* PtInAl [F-43m], (001) in-plane biaxial strain of +3.6%, no out-of-plane cell relaxation: r²SCAN D(E) averaged from about 0.2 eV below to about 0.2 eV above E_F 0.388 states/eV per atom, average electron speed at the Fermi level 10.85 10⁵ m/s, E(ε) − E(0) 38.38 meV atom⁻¹, half-trace of the in-plane stress tensor (compression negative) 8.074 GPa